Computed values

When the P-4m2 phase of GaAlAs2 with silicon substituted for 6.25% of its aluminum atoms (6.8×10²⁰ dopants per cm³) (ordered alloy, periodically repeated neutral dopants, lattice constants fixed at the undoped r2SCAN values, no SOC) is calculated with DFT-r2SCAN (remark: the same calculation in HSE06 missed its lab check), the optical effective mass along c (undoped host with as many electrons in rigid bands) is 0.387 m_e and the optical effective mass perpendicular to c (undoped host with as many electrons in rigid bands) is 0.306 m_e.
We ran LAK on r2SCAN+rVV10 geometries on 2H-MoSe2 (P63/mmc) with Ti on 4.17% of the Mo sites (6.7×10²⁰ cm⁻³) (bulk layered crystal, periodic array of neutral dopants, at the undoped r2SCAN+rVV10 lattice, no spin-orbit coupling) (remark: the same calculation in HSE06 missed its lab check) and found that its optical effective mass along c (undoped host with as many holes in rigid bands) is 1.30 m_e and its optical effective mass perpendicular to c (undoped host with as many holes in rigid bands) is 0.884 m_e.
We ran HSE06 on r2SCAN geometries on Te-substituted InN (P63mc, N-site dopant fraction 2.78%, dopant density 8.9×10²⁰ cm⁻³) (neutral dopants in a periodic supercell, undoped r2SCAN lattice parameters, without SOC) (remark: this method missed its lab check) and found that its optical effective mass along c (undoped host with as many electrons in rigid bands) is 0.361 m_e and its optical effective mass perpendicular to c (undoped host with as many electrons in rigid bands) is 0.396 m_e.
We ran r2SCAN on r2SCAN+rVV10 geometries on γ-InSe (R3m) doped with Zn on 6.25% of the In sites (1.1×10²¹ cm⁻³) (bulk layered crystal, periodic neutral dopants, site beside 3 Se and 1 In (lower half of its layer, along z), undoped r2SCAN+rVV10 lattice, site symmetry 3m, no SOC) (remark: the same calculation in HSE06 missed its lab check; another form is close in energy, and other methods may prefer it) and found that its optical effective mass along c (undoped host with as many holes in rigid bands) is 0.333 m_e and its optical effective mass perpendicular to c (undoped host with as many holes in rigid bands) is 1.35 m_e.